DFT results

1. Zn4SeSPo2 (space group I-4): GGA-PBEsol (remark: without LO-TO splitting) highest optical phonon frequency at Γ 286 1/cm